According to optB88-vdW, WN (tungsten mononitride) (space group P6$_3$/mmc) (+2.25% [1-100] uniaxial strain, lateral dimensions fixed) has a mean density of states in a window of roughly ±0.2 eV centred on E$_F$ of 0.337 states/eV per atom.

At the DFT (PBE) level, Ni$_2$MnIn (space group Fm-3m) shows a mass density of 8.567 g/cm^3, a ⟨d$_{NN}$⟩ of 2.624 Å, a lattice parameter a of 6.061 Å and a mean In-site bond distance (CN = 8) of 2.624 Å. Experimentally, it has a = 6.071 Å (L2_1, X-ray diffraction).